Computed values

AlAs<sub>4</sub>BIn<sub>2</sub> (Amm2), P = 2 GPa by r2SCAN+D3(BJ) → atomic volume 22.1 Å³ per atom
HfSe<sub>2</sub>Te<sub>2</sub>V (P-3m1) by r2SCAN+rVV10 → density of states within about 0.2 eV of the Fermi energy 0.565 states/eV per atom, degree of spin polarisation around E<sub>F</sub> 70.32 %, largest atomic spin magnetic moment 1.656 Bohr magnetons
CuO<sub>3</sub>Si (Pmma), under uniaxial strain of -1.5% in the [010] direction by LC-ωPBE (remark: not the ground state) → net magnetization 0.20 Bohr magnetons per atom
AsTi (P-6m2), -1% (0001) biaxial strain by HSE12s → atomic volume 17.0 Å³ per atom
AgBaGa<sub>3</sub> (I4mm) by BLYP → formation energy from the elements -0.39 eV/atom
TiNbAu (P4/nmm), +0.8% uniaxial strain along [100] by r2SCAN+rVV10 → atomic volume 17.1 Å³ per atom
HgCd5S3Se3 (P3m1) by PBEsol → atomic volume 26.5 Å³ per atom
Al<sub>2</sub>CuGaLa (I4mm), +1.5% (001) biaxial strain by r²SCAN → perpendicular strain ε<sub>⊥</sub> along the (001) normal -1.443 %